| crystal | symmetry | case | functional | remark | result | lab value |
|---|---|---|---|---|---|---|
| Fe5O8 | C2/m | (110) surface, 4.8 Å film | r2SCAN+rVV10 | doubtful: it includes the strain energy of another functional's geometry | surface energy 1.1 J/m² | - |
| Sr5Cu2O8 | I4/mmm, #139 | Pb-for-Sr substitution (site 2 of 2), substitution level 1/15 | DFT (PBEsol) | - | substitution energy 3.9 eV | - |
| In3Ga5Se6S2 | P3m1 | neutral Ga-on-In antisite (site 3 of 3), 48-atom cell, from the pure elements | HSE06+D3(BJ) | doubtful: it includes the strain energy of another functional's geometry | defect formation energy -0.3 eV | - |
| Zn2HfO4 | C2/m, #12 | - | hybrid DFT (HSE06) | - | lattice constant a 11.18 Å; lattice constant b 3.258 Å; lattice constant c 5.186 Å | - |
| RbH2SeI | Pmma, #51 | - | DFT (r2SCAN) | - | lattice constant a 10.14 Å; lattice constant b 5.325 Å; lattice constant c 6.253 Å | - |
| AuInSn2 | R3m | - | PET-OMAD-S (machine-learned potential) | doubtful: it relaxed to a cell whose proportions differ from the given one's by over 8%; without LO-TO splitting | top optical phonon 130 cm⁻¹ | - |
| CaPd3V4O12 | Im-3, #204 | Ta-for-vanadium substitution, substitution level 1/8 | hybrid DFT (HSE06) | - | density of states within about 0.4 eV of the Fermi level 0.026 states/eV per atom; spin polarisation near the Fermi level 99.31 %; net spin moment of the cell 8 μB; largest spin moment on one atom 1.484 μB | - |
| discandium trisulfide | Fddd, #70 | Br-for-S substitution (site 2 of 2), substitution level 1/24 | r2SCAN+D3(BJ) | - | substitution energy 0.4 eV | - |
| LuCu2O4 | I41/a, #88 | neutral Cu antisite on the Lu site, 28 atoms/cell | DFT (r2SCAN) | doubtful | density of states within about 0.4 eV of the Fermi level 0.265 states/eV per atom; spin polarisation near the Fermi level -5.45 % | - |
| Li2ZnSiSeSTe2 | P1, #1 | - | SOGGA | - | volume 24 Å³ per atom | - |
| tetragonal cerium dicarbide | - | (110) facet, t_film = 15.7 Å | MS1 | - | calculated band gap 0.0 eV | bulk CeC2 (CaC2 type, I4/mmm): band gap = 0 eV (metallic, no gap) |
| bismuth orthoniobate | Cmc21, #36 | - | DFT (PBEsol) | - | hole mass (harmonic mean over directions) 1.457 m_e | - |